Simulation summary

Si–O bond cleavage in Si(OH)2F-OSiH3 (a cluster model of SiO2) by H2F3⁻ in aqueous solution, associative pathway, 3 additional explicit waters, etchant concentration 1 mol/L | PBE0-D3(BJ)/SMD//B3LYP-D4 (remark: this method missed its lab check) | largest free energy barrier at 25 °C measured from the reactants or any preceding minimum: 36.5 kJ mol⁻¹ | log10 of the pseudo-first-order Eyring rate constant per bond in s⁻¹ at 25 °C and 1 mol/L etchant: 6.4
CO2 on Si(110) terminated by one H atom per surface Si atom, intact molecule, surface coverage 0.80 nm^-2 | r²SCAN+rVV10 (remark: not checked against measurements) | adsorption energy (negative if bound): -0.15 eV
the gas-phase dissociative electron attachment e⁻ + InMeI2 → InMeI + I⁻ | B2GP-PLYP-D3(BJ)//ωB97X-D3(BJ) (remark: not checked against measurements) | thermodynamic threshold energy at 0 K: -0.06 eV
TaNI4 adsorbed on the N-terminated (10-11) surface of ε-TaN | rev-vdW-DF2 (remark: this method missed its lab check) | E_f (vs. Ta(s), HI(g), NH3(g), H2(g)): -8.92 eV
transgranular (lattice) diffusion of Zn in fcc Cu | PBEsol (remark: the same calculation in r2SCAN missed its lab check) | excess energy of Zn on a substitutional site over the most favorable Zn configuration there: 0.00 eV | E(Zn_Cu + V_Cu pair) − E(most stable Zn state there): 1.18 eV
Cu_i in amorphous Si2N2O, q = -1, E_F = E_g/2 above the VBM, average of the lowest-energy sites of all cells | HSE06 on r²SCAN geometries (remark: not checked against measurements; a learned potential made the glass; the guest binds to a flaw of the glass in some cells) | E_sol (ref. free Cu atom): -1.08 eV
amorphous Ga2O3, Ga atom (neighbours O at 1.80, 1.89, 1.90 and 1.91 Å; nearest metal Ga at 2.89 Å; 2.92 Å from the defect) at interstitial H (charge 0; as unbonded H; nearest metals Ga at 2.6 Å, Ga at 2.9 Å, Ga at 2.9 Å, Ga at 2.9 Å and Ga at 3.0 Å) | r2SCAN (remark: a learned potential made the glass; the structure isn't a minimum in HSE06; this method's Ga and In couplings were 30 to 70% too small in two measured radicals; the isotropic part lacks core polarization; this form is never the stable one in HSE06) | isotropic ⁶⁹Ga hyperfine interaction A_iso: -16.1 MHz | principal hyperfine parameter A_ii(⁶⁹Ga), smallest by absolute value: -15.4 MHz | principal value of A(⁶⁹Ga) with the second-largest magnitude: -16.2 MHz | principal ⁶⁹Ga hyperfine coupling constant of largest magnitude: -16.6 MHz
low-density amorphous InGaZnO4 (5.53 g/cm³), O atom (bonded to 2 In and 1 Zn; 3.09 Å from the defect) at an O vacancy (charge +2; the missing O was bonded to 3 In and 1 Zn; nearest metals In at 2.2 Å, In at 2.4 Å, In at 2.8 Å, In at 3.3 Å and Zn at 3.5 Å) | HSE06 on r²SCAN geometries (remark: such values missed their lab check; a learned potential made the glass; includes a lasting rearrangement of the glass) | ¹⁷O quadrupole coupling constant (C_Q): 5.70 MHz
fluorinated (10-10) facet of wurtzite-phase ZnO carrying 11.9 F per square nanometre, reaction Zn(C2H5)2* → Zn vacancy + Zn(C2H5)2(g) at a top Zn atom (originally bonded to 4 F and 1 O), simulation cell with a 1.34 nm² cross-section parallel to the surface | rev-vdW-DF2//r²SCAN+rVV10 (remark: not checked against measurements; a state may be metastable; the surface is metastable, as it has a lower form) | E_des(etch product): 1.10 eV
aqueous oxidation of the Si-Si bond of SiH2-SiH2 in the ring SiH2(SiH2)3 (a cluster model of amorphous silicon) by HO2⁻, 3 more waters included explicitly, 1 mol dm⁻³ etchant, oxidation proceeds stepwise | PBE0-D3(BJ)/SMD//B3LYP-D4 (remark: this method missed its lab check) | relative Gibbs energy of the post-reaction complex (25 °C, separated reactants as zero): -518.6 kJ mol⁻¹
SiI4 adsorbed on bare Co(0001), coverage 1.19 per nm², reacted: split into Si (on Co) and 4 × I (on Co), 4 I-Si bonds opened | rev-vdW-DF2 | shortest Si_ads–Co_surf bond distance: 2.23 angstrom
the reaction cyclo[CH(CH3)CH2CH2CH2CH2CH2]* → cyclo[C(CH3)CH2CH2CH2CH2CH2]* + H* on Mo(110) | optB88-vdW//rev-vdW-DF2 (remark: not checked against measurements) | surface reaction energy ΔE, each adsorbate in its own cell: 0.12 eV
reaction WF6(g) + 3/2 SiH3CH3(g) → W(s) + 3/2 SiF4(g) + 9/4 H2(g) + 3/2 CH3(g) | optB88-vdW//rev-vdW-DF2 (remark: this method missed its lab check, putting depositions too far uphill) | ΔE_elec of reaction: -1.55 eV | Gibbs reaction energy at 200 °C, all gases at 1 bar each: -3.35 eV | Gibbs reaction energy at 300 °C, all gases at 1 bar each: -3.67 eV | Gibbs reaction energy at 400 °C, all gases at 1 bar each: -4.00 eV
surface-bound OH on the mixed Si/Ti-terminated (0001) plane of Ti5Si3, 1.44 nm² of surface per periodic cell | rev-vdW-DF2 (remark: the program warned about an electronic state) | work function at a coverage of 0.7 per nm²: 4.19 eV | layer-averaged Bader charge of the adsorbates at a surface density of 0.7 nm⁻²: -0.72 e | work function at a coverage of 2.8 per nm²: 3.69 eV
ZrO2 in the tetragonal P42/nmc structure with Ta replacing 3.12% of the cations and N replacing 1.56% of the anions, 0 GPa, Zr31TaO63N quasirandom supercell, single configuration | r2SCAN (remark: the same calculation in r2SCAN+rVV10 missed its lab check) | ΔE vs. Pca2_1: 31.2 meV per formula unit
gaseous BFBr⁺, singlet, cation of: bromofluoroboron | ωB97X-D3(BJ) | ZPE: 0.193 eV